When the gas-phase protolysis Ti(N(CH3)2)2Cl2 + HI → Ti(N(CH3)2)Cl2I + HN(CH3)2 is calculated with ωB97M-V//ωB97X-D3(BJ), the Eckart tunneling correction factor for the highest transition state at 100 °C is 1, the Eckart tunneling correction factor for the highest transition state at 200 °C is 1, the Eckart tunneling correction factor for the highest transition state at 300 °C is 1 and the Eckart tunneling correction factor for the highest transition state at 400 °C is 1.

We ran ωB97M-V//ωB97X-D3(BJ) on the gas-phase oxidative addition Pt(CH3)2(cod) + HF → PtH(CH3)2(cod)F (cod: 1,5-cyclooctadiene) and found that its Eckart tunneling correction factor for the highest transition state at 100 °C is 2.5, its Eckart tunneling correction factor for the highest transition state at 200 °C is 1.7, its Eckart tunneling correction factor for the highest transition state at 300 °C is 1.4 and its Eckart tunneling correction factor for the highest transition state at 400 °C is 1.3.

We ran ωB97M-V//ωB97X-D3(BJ) on the reaction of GeCl(NH2)3 with NH3 to form Ge(NH2)4 and HCl in the gas phase and found that its Eckart tunneling correction factor for the highest transition state at 100 °C is 1, its Eckart tunneling correction factor for the highest transition state at 200 °C is 1, its Eckart tunneling correction factor for the highest transition state at 300 °C is 1 and its Eckart tunneling correction factor for the highest transition state at 400 °C is 1.

We ran ωB97M-V//ωB97X-D3(BJ) on the reaction of RuCl4 with N2H4 to form Ru(NH2NH)Cl3 and HCl in the gas phase and found that its κ_Eckart at 100 °C for the highest TS on the triplet path is 1, its κ_Eckart at 200 °C for the highest TS on the triplet path is 1, its κ_Eckart at 300 °C for the highest TS on the triplet path is 1 and its κ_Eckart at 400 °C for the highest TS on the triplet path is 1.

When the gas-phase reaction MoH2Cp2 + Si(OCH3)(OSiH3)3 → MoH(OSi(OSiH3)3)Cp2 + CH4 (second reactant: a molecular model of a methoxy group; surface modeled: silica) is calculated with ωB97M-V//ωB97X-D3(BJ), the Eckart tunneling correction factor for the highest transition state at 100 °C is 2.6, the Eckart tunneling correction factor for the highest transition state at 200 °C is 1.7, the Eckart tunneling correction factor for the highest transition state at 300 °C is 1.4 and the Eckart tunneling correction factor for the highest transition state at 400 °C is 1.3.

We ran ωB97M-V//ωB97X-D3(BJ) on the reaction of SiH3N(CH3)2 with CH3CH2OH to form SiH3OCH2CH3 and HN(CH3)2 in the gas phase and found that its Eckart tunneling correction factor for the highest transition state at 100 °C is 2.5, its Eckart tunneling correction factor for the highest transition state at 200 °C is 1.7, its Eckart tunneling correction factor for the highest transition state at 300 °C is 1.5 and its Eckart tunneling correction factor for the highest transition state at 400 °C is 1.3.

When the protolysis reaction Ta(CH3)3Cl2(g) + CH3C(O)OH(g) → Ta(CH3C(O)O)(CH3)3Cl(g) + HCl(g) is calculated with ωB97M-V//ωB97X-D3(BJ), the Eckart tunneling correction factor for the highest transition state at 100 °C is 1, the Eckart tunneling correction factor for the highest transition state at 200 °C is 1, the Eckart tunneling correction factor for the highest transition state at 300 °C is 1 and the Eckart tunneling correction factor for the highest transition state at 400 °C is 1.

We ran ωB97M-V//ωB97X-D3(BJ) on the gas-phase abstraction Si(CH3)3(N(CH3)2) + Cl → Si(CH2)(CH3)2(N(CH3)2) + HCl and found that its Eckart tunneling correction factor for the highest transition state at 100 °C is 1, its Eckart tunneling correction factor for the highest transition state at 200 °C is 1, its Eckart tunneling correction factor for the highest transition state at 300 °C is 1 and its Eckart tunneling correction factor for the highest transition state at 400 °C is 1.

We ran ωB97M-V//ωB97X-D3(BJ) on the gas-phase abstraction pathway from WOF4 + SiCl3 to WOF3 + SiCl3F and found that its Eckart tunneling correction factor for the highest transition state at 100 °C is 1.5, its Eckart tunneling correction factor for the highest transition state at 200 °C is 1.3, its Eckart tunneling correction factor for the highest transition state at 300 °C is 1.2 and its Eckart tunneling correction factor for the highest transition state at 400 °C is 1.1.

When the gas-phase ligand exchange Nb(N(CH3)2)5 + Si2H6 → NbH(N(CH3)2)4 + CH3N(CH3)SiH2SiH3 is calculated with ωB97M-V//ωB97X-D3(BJ), the Eckart tunneling correction factor for the highest transition state at 100 °C is 1, the Eckart tunneling correction factor for the highest transition state at 200 °C is 1, the Eckart tunneling correction factor for the highest transition state at 300 °C is 1 and the Eckart tunneling correction factor for the highest transition state at 400 °C is 1.

We ran ωB97M-V//ωB97X-D3(BJ) on the gas-phase reaction Mo(MeCp)(CO)(NO) + SiF(OH)(OSiH3)2 → MoH(OSiF(OSiH3)2)(MeCp)(CO)(NO) (second reactant: a molecular model of a silanol beside a fluoride; surface modeled: silica) and found that its Eckart tunneling correction factor for the highest transition state at 100 °C is 1, its Eckart tunneling correction factor for the highest transition state at 200 °C is 1, its Eckart tunneling correction factor for the highest transition state at 300 °C is 1 and its Eckart tunneling correction factor for the highest transition state at 400 °C is 1.

We ran ωB97M-V//ωB97X-D3(BJ) on the gas-phase reaction MoO2(acac)2 + cyclo[NHSiH2NHSiH2] → MoO(cyclo[NSiH2NHSiH2])(acac)2(OH) (second reactant: a molecular model of a silazane ring of two Si; surface modeled: silicon nitride; acac: acetylacetonate) and found that its Eckart tunneling correction factor for the highest transition state at 100 °C is 6.6, its Eckart tunneling correction factor for the highest transition state at 200 °C is 2.8, its Eckart tunneling correction factor for the highest transition state at 300 °C is 2 and its Eckart tunneling correction factor for the highest transition state at 400 °C is 1.6.